DFT-LDA predicts that Hf4TaW3Si4 [I-42m] (-2.25% biaxial strain in the (001) plane, other dimensions held) (remark: doubtful) has a density of states within about 0.4 eV of the Fermi level of 0.455 states/eV per atom. DFT-LDA gives Bi₆La₂LuY₃ [No. 12] a density of states within about 0.4 eV of the Fermi level of 0.183 states/eV per atom. optB88-vdW gives F₅W [No. 15] (biaxially strained by +2.4% in the (001) plane) a density of states within about 0.4 eV of the Fermi level of 0.642 states/eV per atom, an energy relative to the unstrained cell of 3.552 meV/atom and a mean in-plane stress, positive in tension of 1.779 GPa. WC gives AlCo₄In₅Ni₂ [No. 139] a density of states within about 0.4 eV of the Fermi level of 0.678 states/eV per atom. optB88-vdW gives CuInY [No. 189] a density of states within about 0.4 eV of the Fermi level of 0.538 states/eV per atom. HSE06 hybrid DFT gives CrCu3Te4 [P-43m] a density of states within about 0.4 eV of the Fermi level of 0.401 states/eV per atom, a spin polarisation near the Fermi level of 21.27 % and a largest spin moment on one atom of 3.191 μB. MGGAC gives PtSiTa [No. 62] a density of states within about 0.4 eV of the Fermi level of 0.483 states/eV per atom. DFT-LDA predicts that Co₃Cu₂La [No. 191] has a density of states within about 0.4 eV of the Fermi level of 1.048 states/eV per atom, a spin polarisation near the Fermi level of -55.36 % and a largest spin moment on one atom of 1.294 μB. MS2 predicts that Hf2ZrGa3Al6 [Fmmm] has a density of states within about 0.4 eV of the Fermi level of 0.313 states/eV per atom. DFT (PBEsol) gives CaCdCu₄O₆ [No. 25] (biaxially strained by -1.5% in the (100) plane) a density of states within about 0.4 eV of the Fermi level of 0.286 states/eV per atom, an energy relative to the unstrained cell of 1.768 meV/atom and a mean in-plane stress, positive in tension of -1.601 GPa. r2SCAN+rVV10 predicts that AuNi₅Sn₆ [No. 148] has a density of states within about 0.4 eV of the Fermi level of 0.448 states/eV per atom and an energy of mixing from AuSn and NiSn in the P63/mmc structure of -0.560 meV/atom. DFT-LDA predicts that HfNbVN3 [P312] has a density of states within about 0.4 eV of the Fermi level of 0.512 states/eV per atom, a spin polarisation near the Fermi level of -9.36 % and a largest spin moment on one atom of 0.751 μB. r2SCAN+rVV10 predicts that Sc4TiVPt6 [C2/m] has a density of states within about 0.4 eV of the Fermi level of 0.639 states/eV per atom, a spin polarisation near the Fermi level of 6.74 % and a largest spin moment on one atom of 2.585 μB. AM05 predicts that Au₃Co₂NiO₆ [No. 12] (remark: not the ground state) has a density of states within about 0.4 eV of the Fermi level of 0.461 states/eV per atom, a spin polarisation near the Fermi level of 26.32 % and a largest spin moment on one atom of 0.815 μB. WC gives NbW2Mo9 [Immm] (+1.5% biaxial strain in the (010) plane) a density of states within about 0.4 eV of the Fermi level of 0.598 states/eV per atom. HSE06 hybrid DFT gives Nb2NiAl8 [P4/mmm] a density of states within about 0.4 eV of the Fermi level of 0.399 states/eV per atom, a shear modulus (Hill average) of 74.23 GPa, a Young's modulus (Hill average) of 187.0 GPa, an elastic constant C11 of 223.1 GPa, an elastic constant C12 of 70.46 GPa and an elastic constant C13 of 94.16 GPa. WC gives Ge₈InMg₃ [No. 166] a density of states within about 0.4 eV of the Fermi level of 0.262 states/eV per atom. optB88-vdW gives HfIr₂TiY [No. 22] a density of states within about 0.4 eV of the Fermi level of 0.851 states/eV per atom and an energy of mixing from YTi2Ir2 and YHf2Ir2 in the I4/mmm structure of 16.15 meV/atom. SG4 gives Cu₁₀GeSn [No. 12] a density of states within about 0.4 eV of the Fermi level of 0.291 states/eV per atom. TM gives BaCuGe₃ [No. 107] a density of states within about 0.4 eV of the Fermi level of 0.236 states/eV per atom. HSE06 hybrid DFT gives CNV₂ [No. 156] a density of states within about 0.4 eV of the Fermi level of 0.433 states/eV per atom. BEEF-vdW predicts that Sb2AsSe [C2/m] (remark: doubtful: the cells may differ in a second way, such as a distortion that only some of them made, so their differences needn't come from the stated change) has a density of states within about 0.4 eV of the Fermi level of 0.491 states/eV per atom. DFT-LDA predicts that Ca2Pt2Ga [C2/m] has a density of states within about 0.4 eV of the Fermi level of 0.428 states/eV per atom. HSE06 hybrid DFT gives Pt₃Si [No. 140] a density of states within about 0.4 eV of the Fermi level of 0.235 states/eV per atom and a highest zone-centre vibration of the computed cell of 398.3 cm⁻¹.